Calculated properties

With r2SCAN on r2SCAN+rVV10 geometries, we obtain for the 180° domain wall on (10-10) in wurtzite Zn0.500Mg0.500O (the zigzag inversion boundary IDB*, one random arrangement of 216 sites) (remark: not checked against measurements) a domain wall formation energy per unit area of 146 mJ/m² and a mean barrier for uniform one-step translation of the domain wall without kinks or nuclei of 205 mJ/m². With r2SCAN+rVV10//rev-vdW-DF2, we obtain for the reaction NH3* + Cl* → NH2* + HCl* on Si-terminated NbSi2(10-12) (remark: the same calculation in rev-vdW-DF2 missed its lab check) an activation barrier with respect to the separately adsorbed reactants of 1.47 eV. Calculations on an O atom (bonded to 2 In, 1 Ga and 1 Zn at 1.88 to 2.19 Å) in a-InGaZnO (In:Ga:Zn = 3:1:2) (quenched sample no. 7, free of defects) with LAK on r2SCAN geometries (remark: such values missed their lab check; a learned potential made the glass) yield a ¹⁷O quadrupole coupling constant (C_Q) of 2.25 MHz. With r2SCAN-D4//ωB97X-D3(BJ), we obtain for the reaction GaH(NH2)(g) → Ga(NH2)(g) + H(g) (remark: not checked against measurements) a BDE(0 K) of 1.44 eV. Calculations on initially bare Si(100), with buckled dimers (p(2×2)), after adsorbing 6.8 H per nm² (1.18 nm² cell) with HSE06//r2SCAN+rVV10 (remark: r2SCAN+rVV10 missed its lab check on level shifts) yield a ΔV_vac relative to the unmodified surface, referenced to the bulk-like potential in the slab interior of -0.39 eV. Calculations on the gas-phase reaction Zr(NMe2)3(StBu) → Zr(NMe2)3(SH) + Me2C=CH2 with transition-state theory on ωB97M(2)//ωB97M-V (remark: not checked against measurements) yield a lg(k∞/s⁻¹) at T = 200 °C of -11.9, a lg(k∞/s⁻¹) at T = 300 °C of -7.4 and a lg(k∞/s⁻¹) at T = 400 °C of -4.1. Calculations on a missing Zr atom (VZr) in monoclinic zirconium dioxide (charge -3, spin 1/2, about C1 symmetry, nucleus: Zr with 7 O at 1.96 to 2.32 Å, 4.68 Å from the atom with the most spin) with r2SCAN on HSE06 geometries (remark: this charge is never the stable one; the isotropic part lacks core polarization; in a test radical the isotropic part was over 25% off the all-electron value) yield a ⁹¹Zr dipolar hyperfine term T (A∥ = a_iso + 2T) of -0.42 MHz. With ωB97M(2) with measured sublimation enthalpies, we obtain for the reaction 5/2 AlH3(N(CH3)3)(g) + 1/3 [MoF5]3(g) → Mo(s) + 5/2 AlHF2(g) + 5/2 N(CH3)3(g) + 5/2 H2(g) (remark: the same calculation in ωB97M-V missed its lab check) an enthalpy of reaction at 298 K of -4.87 eV. Calculations on Ir3Si5 (space group P21/c) with rev-vdW-DF2 (remark: not checked against measurements) yield a formation free energy at 200 °C including harmonic vibrational contributions of -0.572 eV per atom, a formation free energy at 300 °C including harmonic vibrational contributions of -0.570 eV per atom and a formation free energy at 400 °C including harmonic vibrational contributions of -0.569 eV per atom. Calculations on a Si atom (bonded to 3 O and C, and to O of the surface) of intact adsorbed Si(nPr)(OMe)3 on surface of dried amorphous SiO2, with exposed Si atoms under strain and 1.4 free OH per square nanometre (at a coverage of 0.69/nm²) with PBEsol ΔSCF on r2SCAN+rVV10 geometries (remark: not checked against measurements; one small patch, and a learned potential made the glass; the surface is metastable, as it has a lower form) yield a core-level Si 2p3/2 binding-energy shift (relative to Si bonded to 3 O and C in gaseous Si(nPr)(OMe)3) of 1.42 eV. Calculations on the reaction cod* → cyclo[CCH2CH2CHCHCH2CH2CH]* + H* on Ru(0001) (cod: 1,5-cyclooctadiene) with RPBE//rev-vdW-DF2 (remark: not checked against measurements) yield a reaction energy relative to isolated adsorbed species, without coadsorbate interactions of -0.34 eV. With optB88-vdW//r2SCAN+rVV10, we obtain for the reaction SiMe3(NMe2) → SiMe3* + NMe2* (SiMe3(NMe2) = (dimethylamino)trimethylsilane) on bare Cu(111) surface (0.88 nm² of surface per supercell) (remark: not checked against measurements) a reaction energy with the products still adsorbed, referenced to the separated reactants of -0.10 eV.